{"formula": "TiNi2Te3", "sg": "P21/m", "case": "Zr substituting for Ti, 1 in 4", "xc": "rev-vdW-DF2", "average DOS within approximately ±0.4 eV of the Fermi level [states/eV per atom]": 0.804}
{"formula": "Mg9In2Al", "sg": "P4/mmm", "case": "Ca substitutional on Mg (Ca_Mg) (site 1 of 4), 1/36 substitution", "xc": "LDA", "average DOS within approximately ±0.4 eV of the Fermi level [states/eV per atom]": 0.410}
{"formula": "Pb4Cd3S3Se4", "sg": "Cm", "xc": "r²SCAN", "average volume per atom [Å^3/atom]": 25.8}
{"formula": "W3VS7Se", "sg": "Pm", "case": "neutral S-site vacancy (v_S) (site 2 of 7), supercell size: 24 atoms", "xc": "r²SCAN+D3(BJ)", "average displacement of first-nearest-neighbor atoms away from the defect site [Å]": -0.038, "maximum change in position of a host atom [Å]": 0.056}
{"formula": "MnB", "sg": "Cmcm", "case": "Fe substituting for Mn, 1 in 12", "xc": "r²SCAN", "ΔE_sub [eV]": 0.27}
{"formula": "DyCuOSe(100) surface", "sg": "P4/nmm", "case": "3.8-Å-thick slab", "xc": "GGA-PBEsol", "remark": "not the ground state", "work function Φ [eV]": 4.56}
{"formula": "Mg2AsN3", "sg": "Cmc21", "case": "Se substitutional on N (Se_N) (next to 1 As), 1/24 substitution", "xc": "HSE06", "cell length a [Å]": 10.02, "cell parameter along the b axis [Å]": 5.759, "unit-cell edge length c [Å]": 5.152, "average distance from the dopant atom to the nearest neighboring atom [Å]": 2.339, "relative variation of the volume per atom [%]": 3.948}
{"formula": "Sr2Cu2ZnO2Se2", "sg": "I4/mmm", "case": "(100) surface, 4.0 Å film", "xc": "r²SCAN", "surface energy [J m⁻²]": 0.82}
{"formula": "Co2HfSi2", "sg": "I4/mmm", "xc": "LDA", "average DOS within approximately ±0.4 eV of the Fermi level [states/eV per atom]": 0.559}
{"formula": "CaAuGa6", "sg": "P4/mmm", "case": "Cu substitutional on Au (Cu_Au), 1/4 substitution", "xc": "r²SCAN", "average DOS within approximately ±0.4 eV of the Fermi level [states/eV per atom]": 0.262}
{"formula": "Hf4ZrSe10", "sg": "C2/m", "case": "neutral Hf vacancy (site 2 of 2), 45-atom cell", "xc": "r²SCAN+D3(BJ)", "remark": "doubtful: the moment doesn't fit the electron count, so bands are partly filled on this k-mesh", "calculated widest band gap in the vicinity of the Fermi level [eV]": 0.608, "calculated ε(lowest unoccupied) − ε(highest occupied) [eV]": 0.000}
{"formula": "ZrTaW2C4", "sg": "P21/m", "xc": "SevenNet-0 (machine-learned potential)", "formation energy from the elements [eV atom⁻¹]": -0.37}
{"formula": "β-W(311) surface", "case": "3.6-Å-thick slab", "xc": "r²SCAN", "average nearest-neighbor distance [Å]": 2.465, "geometric slab thickness excluding atomic radii [Å]": 2.217, "minimum distance between any two atoms [Å]": 2.390}
{"formula": "In2BiSbTe4", "sg": "P2/m", "case": "Se substituting for Te (next to 2 Bi, 3 In and 1 Sb), 1 in 16", "xc": "HSE06", "remark": "doubtful: it includes the strain energy of another functional's geometry", "ΔE_sub [eV]": -0.18}
{"formula": "LiTi3O6", "sg": "R3", "case": "neutral Ti-site vacancy (V_Ti) (site 2 of 3), pure-element reservoirs, 40-atom supercell", "xc": "r²SCAN", "defect formation enthalpy ΔHf [eV]": 2.97}
{"formula": "Pd6SnBi2", "sg": "Cm", "case": "Ga substitutional on Sn (Ga_Sn), 1/4 substitution", "xc": "HSE06", "ΔE_sub [eV]": 0.21}